First-principles data

- Sc4BiSe3 (Pmmm), neutral Bi_{Sc} center (site 3 of 3), 32-atom simulation cell, with respect to the elemental phases: DFT (LDA) (remark: doubtful: it includes the strain energy of another functional's geometry) formation enthalpy 4.03 eV
- Hf3Zr3VBi2 (P31m), neutral Zr-on-Bi antisite, 27-atom cell, from the pure elements: DFT (r2SCAN) formation enthalpy 2.43 eV
- Ni3Ga7 (Im-3m), neutral Ni_{i} center, Ga-rich limit, 40-atom supercell: SOGGA (remark: doubtful: it includes the strain energy of another functional's geometry) formation enthalpy 1.39 eV
- RbKAuP (Amm2), neutral V_{Au} center, 32-atom simulation cell, with respect to the elemental phases: hybrid DFT (HSE06) (remark: doubtful: it includes the strain energy of another functional's geometry) formation enthalpy 2.08 eV
- La5Y3S8 (R-3m), neutral La vacancy (site 1 of 3), 32-atom cell, from the pure elements: DFT (LDA) (remark: doubtful: it includes the strain energy of another functional's geometry) formation enthalpy 2.94 eV
- Ta2MoRh9 (P4/mmm), neutral Ta vacancy, 48-atom cell, from the pure elements: DFT (r2SCAN) formation enthalpy 4.02 eV
- ordered MoS1.75Te0.25 (Cm), neutral Te_{S} center (site 5 of 7), 24-atom simulation cell, with respect to the elemental phases: SevenNet-0+D3(BJ) (machine-learned potential) formation enthalpy 1.20 eV
- HgZn5S6 (P3m1), neutral V_{Zn} center (site 3 of 5), 36-atom simulation cell, with respect to the elemental phases: DFT (LDA) (remark: doubtful: it includes the strain energy of another functional's geometry) formation enthalpy 4.14 eV
- In6N3PAs2 (Cm), neutral In_{As} center (site 2 of 2), 36-atom simulation cell, with respect to the elemental phases: r²SCAN+D3(BJ)-ATM formation enthalpy 2.07 eV
- ordered Cd0.25Hg0.25Zn0.5Se (Pm), neutral V_{Se} center (next to 2 Cd, 1 Hg and 1 Zn), 32-atom simulation cell, with respect to the elemental phases: r²SCAN+D4+SOC (remark: doubtful: it includes the strain energy of another functional's geometry) formation enthalpy 1.76 eV
- Sr2PdNi3Sn4 (P-4m2), neutral Sn vacancy (site 2 of 3), 30-atom cell, from the pure elements: PET-MAD-S 1.6 (machine-learned potential) formation enthalpy 2.09 eV
- V3Au2 (I4/mmm), neutral Vac_{Au} center, Au-rich limit, 25-atom supercell: PET-OMat-S (machine-learned potential) formation enthalpy 1.30 eV